Simulation summary

[PET-MAD, on structures that it relaxed and DFT didn't] intermetallic MnCo10Al9 [I4/m, tetragonal], (210) slab (remark: on (210), nearest to Mn): energy of N2's fragments side by side by a learned potential, which relaxed the structures = -3.13 eV
[PET-MAD, on structures that it relaxed and DFT didn't] intermetallic Ru5Rh7 [R-3m, rhombohedral], (0001) slab (remark: on the RuRh3 side of (0001), nearest to Rh): energy of N2's fragments side by side by a learned potential, which relaxed the structures = -0.20 eV